When a neutral vacancy on the barium sublattice (V$_{\mathrm{Ba}}$) in Ba$_2$ZnO$_3$ (C2/c, #15) (Wyckoff site 8f, x = 0.23, y = 0.21, z = 0.35, Ba-rich chemical potential) is calculated with r²SCAN, the defect formation enthalpy ΔH$_f$ is 7.09 eV. We ran r²SCAN on a neutral Ba vacancy in BaMgGe (P4/nmm) (Ba-rich) and found that its defect formation enthalpy ΔH$_f$ is 2.33 eV.